{"formula": "monoclinic gallium oxide", "case": "molybdenum atom occupying a gallium lattice site (Mo_{Ga}), Wyckoff letter i, multiplicity 4, first shell of 4 O, mean neighbour distance 1.85 Å, atoms exchanged with the pure elements", "xc": "DFT-HSE06", "remark": "a hybrid suits this metal reservoir poorly; not checked against measurements", "energy of defect formation with the Fermi level at the gap centre [eV]": 0.54, "stable charge state q at midgap EF [e]": 2, "formation energy (charge +3, Fermi level at VBM) [eV]": -5.38, "formation energy (charge +2, Fermi level at VBM) [eV]": -3.68, "formation energy (charge +1, Fermi level at VBM) [eV]": -1.00}
{"formula": "the gas-phase dissociative ionization e⁻ + Hf(OMe)4(NCMe) → Hf(OMe)3(NCMe) + OCH3⁺ (rearranged) + 2 e⁻", "case": "NCMe: acetonitrile", "xc": "r2SCAN-D4//ωB97X-D3(BJ)", "remark": "not checked against measurements", "Eth (thermochemical, 0 K) [eV]": 11.36}
{"formula": "K adatom on free-standing graphene with a divacancy having 4 edge C atoms substituted by N", "xc": "rev-vdW-DF2 on r2SCAN+rVV10 geometries", "remark": "the same calculation in r2SCAN+rVV10 missed its lab check", "binding energy at the most stable site, relative to the free atom (positive = bound) [eV]": 3.16, "saddle-point energy for passing through, measured from the free-atom limit [eV]": 0.87, "relative energy of the deepest site (zero: adatom on pristine sheet) [eV]": -1.91, "energy change from an adatom on the pristine sheet to the transition state for crossing the sheet [eV]": 2.12}
{"formula": "pristine monoclinic HfO2(-111)", "case": "C atom (in C3H9Si; bonded to 3 H and Si; one of 3 alike) of the adsorbed product of the step SiMe3(NMe2) → SiMe3* + NMe2*, areal coverage of 0.76 per square nanometer", "xc": "HSE06 ΔSCF on r2SCAN+rVV10 geometries", "remark": "its lab check passed, but had no case like this; the product may have lower forms", "C 1s XPS binding energy referred to the vacuum level of the surface before adsorption and calibrated to a single measured peak [eV]": 289.51}
{"formula": "a-Al2O3 slab with 7.2 surface OH per nm²", "case": "inhibitor layer of (dimethylamino)trimethylsilane (bound by SiMe3(NMe2) + H* → SiC3H9* + C2H7N), 1.11 nm² surface unit cell", "xc": "HSE06-D3(BJ)//r2SCAN+rVV10", "remark": "r2SCAN+rVV10 missed its lab check on layers' densities and losses; one patch of a glass that a learned potential made; the slab has a lower form", "reaction energy per additional molecule on increasing the coverage from 0 to 0.9 nm⁻² [eV]": -1.21, "reaction energy per additional molecule on increasing the coverage from 0.9 to 1.8 nm⁻² [eV]": -1.20, "reaction energy per additional molecule on increasing the coverage from 1.8 to 2.7 nm⁻² [eV]": -1.06, "reaction energy per additional molecule on increasing the coverage from 2.7 to 3.6 nm⁻² [eV]": -0.34}
{"formula": "gaseous H2S2", "case": "name: disulfane", "xc": "ωB97M-V//ωB97X-D3(BJ)", "S-centred 3p character of the orbital holding the additional electron in the structurally relaxed anion [%]": 96, "RMS orbital radius of the additional electron in the relaxed negative ion [Å]": 2.1}
{"formula": "trigonal lithium niobate", "case": "interstitial tantalum atom (Ta_{i})", "xc": "DD-RSH-CAM", "remark": "this charge state isn't settled", "Ta–O nearest-neighbour bond length for charge +3 [Å]": 1.99, "Ta–O nearest-neighbour bond length for charge +1 [Å]": 2.00}
{"formula": "aqueous cleavage of the Si-C bond of Si(OH)3-C≡CH (a cluster model of a low-k film, as made or after a plasma) by HF", "case": "3 extra explicit H2O, [etchant] = 1 M, associative pathway", "xc": "ωB97M-V/SMD//B3LYP-D4", "remark": "this method missed its lab check", "Gibbs free energy barrier at 25 °C (largest rise from the reactants or any preceding minimum) [kJ/mol]": 80.7, "per-bond log10 TST rate (rate in s⁻¹) for 1 M etchant at T = 25 °C": -1.3, "per-bond log_10(k_TST/L mol⁻¹ s⁻¹) at 25 °C in the dilute limit": -1.3}
{"formula": "gas-phase ion-pair formation e⁻ + MgCl(OSiMe3) → Mg(OSiMe3)⁺ (rearranged) + Cl⁻ + e⁻", "xc": "r2SCAN-D4//ωB97X-D3(BJ)", "remark": "not checked against measurements", "Eth (thermochemical, 0 K) [eV]": 8.19}
{"formula": "substitutional nitrogen impurity (N_O) in amorphous InGaZnO4", "case": "at an O site originally bonded to In at 2.06 Å, Zn at 2.16 Å, In at 2.21 Å, In at 2.24 Å, Fermi level at the conduction band minimum, against ½N2 and ½O2", "xc": "HISS", "remark": "a learned potential made the glass; not checked against measurements, and a related check on crystals missed; one site in one model; includes a lasting rearrangement of the glass", "formation energy at charge -1 [eV]": 3.60}
{"formula": "EI fragmentation LuBr + e⁻ → Br⁺ + Lu + 2e⁻ in the gas phase", "xc": "B2GP-PLYP-D3(BJ)//ωB97X-D3(BJ)", "remark": "not checked against measurements; includes a large, rough spin-orbit shift; an atom's spin-orbit lowering may be too small", "Eth (thermochemical, 0 K) [eV]": 16.73}
{"formula": "Al at the Σ11 (113)[1-10] symmetric tilt grain boundary in fcc Ir", "case": "substituting for Ir, 2.72 solute atoms per nm²", "xc": "PBEsol+SOC + Landauer transport", "remark": "the same calculation in r2SCAN missed its lab check on pure metals' clean boundaries; may not be converged", "increase in resistance-area product over the clean boundary [fΩ m²]": 0.186, "resistance-area product [fΩ m²]": 0.514, "mean electron reflection probability [%]": 49.9, "Landauer conductance per unit cross-sectional area [×10¹⁵ S/m²]": 0.9712}
{"formula": "the reaction Al(N(CH3)2)(C2H5)* → Al(N(CH3)2)* + C2H5* on Al/Sc-terminated Al3Sc(111)", "xc": "harmonic transition-state theory on rev-vdW-DF2", "remark": "this method missed its lab check on barriers", "log10 of the forward rate constant in s⁻¹ at 200 °C": -0.4, "log10 of the forward rate constant in s⁻¹ at 300 °C": 2.0, "log10 of the forward rate constant in s⁻¹ at 400 °C": 3.7, "log10(k_rev/s⁻¹) at 300 °C, per site at unit coverages": 6.3}
{"formula": "TiO2 in the rutile structure", "case": "(100) epilayer at 25% of the lattice-matching strain for WO2, SG C2", "xc": "DFT-PBEsol", "remark": "not checked against measurements; its symmetry isn't settled", "energy of the strained cell relative to the stress-free cell [meV per formula unit]": 9.8, "mean in-plane stress (positive for tension) [GPa]": -1.9, "imposed in-plane lattice strain via the basal cell edge (+ = tensile) [%]": 1.62, "in-plane misfit strain from the c lattice constant (tensile positive) [%]": -1.45}
{"formula": "monoclinic (P21/c) HfO2 with Gd on 6.25% of the cation sites and compensating vacancies on 1.56% of the O sites", "case": "clamped to the polar phase's (001) plane at -1% biaxial strain, in its own lowest orientation, one quasi-random Hf30Gd2O63 cell", "xc": "r2SCAN+rVV10", "Z*(Gd), mean [e]": 3.94, "Z*(Hf), mean [e]": 5.11, "Z*(O), mean [e]": -2.56}
{"formula": "gas-phase dissociative electron attachment e⁻ + Pd(allyl)H → PdH + allyl⁻", "xc": "PBE0-D3(BJ)//ωB97X-D3(BJ)", "remark": "not checked against measurements", "Eth (thermochemical, 0 K) [eV]": 1.64}
{"formula": "a 4-atom Rh cluster on bare β-Si3N4(0001)", "case": "unreacted with the surface", "xc": "HSE06+D3(BJ)//r2SCAN+rVV10", "remark": "the same calculation in r2SCAN+rVV10 missed its lab check; the program warned about an electronic state; the surface is metastable, as it has a lower form", "energy of the heaped or upright form less the flat-lying form [eV]": 1.24}
{"formula": "Si(111), with one F on each top Si atom", "case": "etch step (*Si)3SiF + HCl(g) → (*Si)2SiClF + *SiH (HCl breaking the Si-Si back bond), 1.15 nm² cell", "xc": "transition-state theory on r2SCAN+rVV10", "remark": "this method missed its lab check on barriers", "log₁₀[r(1 Torr, 25 °C)/s⁻¹] for reaction from the gas phase (r per free site)": -24.1, "log₁₀[r(1 Torr, 250 °C)/s⁻¹] for reaction from the gas phase (r per free site)": -12.4, "log₁₀[r(1 Torr, 600 °C)/s⁻¹] for reaction from the gas phase (r per free site)": -6.1, "log10 of the rate constant in s⁻¹ for reaction from the adsorbed state at 25 °C": -17.1}
{"formula": "S substituting for Al at the Σ5 (210)[001] symmetric tilt grain boundary in RuAl with the CsCl structure", "case": "substitutional at an Al site 1.0 Å from the GB plane, one solute per 1.19 nm²", "xc": "DFT-r2SCAN", "remark": "not checked against measurements", "segregation energy from substitutional solution in the RuAl bulk (negative when the solute is bound) [eV]": -0.05}
{"formula": "gaseous 1-dimethylamino-2-propanol (Hdmap)", "case": "C atom (bonded to 2 H, N and C), isolated gas-phase molecule", "xc": "r2SCAN on r2SCAN+rVV10 geometries", "ground-state QTAIM charge of C [e]": 0.37, "C Bader charge (core-hole state, incl. hole charge) [e]": -0.74}
{"formula": "zinc telluride", "case": "carbon atom occupying a zinc lattice site (C_{Zn})", "xc": "DFT-HSE06", "remark": "spin-orbit coupling matters here, and is left out", "E(+2/+1) - E_VBM [eV]": 0.31, "E_CBM - E(+2/+1) [eV]": 2.01, "E(+1/0) - E_VBM [eV]": 0.63, "E_CBM - E(+1/0) [eV]": 1.69, "E(0/−2) - E_VBM [eV]": 1.72, "E_CBM - E(0/−2) [eV]": 0.61}
{"formula": "isolated neutral P–Hf atom pair", "case": "lowest-lying state found, unrestricted orbitals", "xc": "scalar-relativistic r2SCAN", "expectation value of S² at a separation of 2 Å": 0.76}
{"formula": "gaseous In(AsH3)", "case": "name: (arsine)indium", "xc": "ωB97X-D3(BJ)", "distance between In and As [Å]": 2.911}
{"formula": "hydroxylated (0001) slab of wurtzite ZnO (bridging OH: 5.6 nm⁻²)", "case": "C atom (in C2H5O3Zn; bonded to 2 H, O and C) of the adsorbed product of the step O-ZnEt* + O3 → O-Zn(CH2CH2-OOOH)* (earlier: ZnEt2 binds at O-H and loses Et as C2H6), areal coverage of 0.92 per square nanometer", "xc": "r2SCAN ΔSCF on r2SCAN+rVV10 geometries", "remark": "not checked against measurements; the slab has an unscreened polarization field; the product may have lower forms", "core-level C 1s binding-energy shift (relative to C bonded to 3 H and C in gaseous ZnEt2) [eV]": -0.61, "initial-state part of the C 1s shift (relative to C bonded to 3 H and C in gaseous ZnEt2) [eV]": 0.69, "final-state (screening) part of the C 1s shift (relative to C bonded to 3 H and C in gaseous ZnEt2) [eV]": -1.30}